Crystal & Symmetry & Functional & Result \\
\hline
ordered CdTe0.75Se0.25 & P-43m & vdW-DF-cx & shear modulus (Hill average) 10.76 GPa; Young's modulus (Hill average) 29.98 GPa; energy of mixing from CdTe and CdSe in the F-43m structure 9.762 meV/atom; Poisson's ratio (Hill average) 0.394; longitudinal speed of sound in a polycrystal 3.252 km/s; transverse speed of sound in a polycrystal 1.363 km/s \\
Cs2NbSbW2O12 & C2/m & PET-MAD-S 1.6+D3(BJ) (machine-learned potential) & shear modulus (Hill average) 84.89 GPa; Young's modulus (Hill average) 206.3 GPa; highest zone-centre vibration of the computed cell 918.8 cm⁻¹; Poisson's ratio (Hill average) 0.215; longitudinal speed of sound in a polycrystal 6.111 km/s; transverse speed of sound in a polycrystal 3.682 km/s \\
scandium tantalate (ScTaO4) & Pc & DFT (r2SCAN) & shear modulus (Hill average) 96.12 GPa; Young's modulus (Hill average) 242.4 GPa \\
BaSrSbVO6 & F-43m & PET-OMat-S (machine-learned potential) & shear modulus (Hill average) 53.11 GPa; Young's modulus (Hill average) 142.7 GPa; highest zone-centre vibration of the computed cell 770.2 cm⁻¹; Poisson's ratio (Hill average) 0.343; longitudinal speed of sound in a polycrystal 6.048 km/s; transverse speed of sound in a polycrystal 2.955 km/s \\